First-principles data

compound; case; method; remark; O K-edge XANES onset energy at σ = 0.25 Mb [eV]; O K-edge XAS centroid (528–548 eV) [eV]; oxygen K-edge absorption peak energy (1st of 3 peaks) [eV]; E_peak (O K-edge XAS, 2nd of 3 peaks) [eV]; oxygen K-edge NEXAFS peak position (3rd peak out of 3) [eV]
amorphous InGaZnO4 cooled from the melt at 3 K/ps; O atom (neighbours Ga at 1.86 Å (which has 4 O), Ga at 1.91 Å (5 O), Zn at 2.00 Å (4 O)), defect-free, quenched sample 3, 1 eV broadening, energy scale calibrated to ZnO's measured peak; r2SCAN with half a core hole; "such values missed their lab check; a learned potential made the glass"; 532.48; 539.01; 535.2; 538.5; 540.4